First-principles data

1. Bi$_2$Mn$_2$Se$_5$ (bismuth manganese selenide) [R$\bar{3}$m]: DFT-r2SCAN net magnetic moment 0.00 μB/atom
2. Rb$_2$PdF$_5$ (rubidium palladium fluoride) [P4/mmm]: DFT-HSE06 largest atomic moment 0.57 μB, magnetisation 0.00 T
3. Nb3Mn3C [I41md]: DFT-r2SCAN volume 14.3 Å³/atom
4. Ba$_3$Ni$_2$O$_4$(PO$_4$)$_2$ [P$\bar{3}$m1]: r2SCAN+U (remark: the magnetic order is undecided) largest atomic moment 0.54 μB, magnetisation 0.02 T, size of the spin polarisation at Fermi level 58 %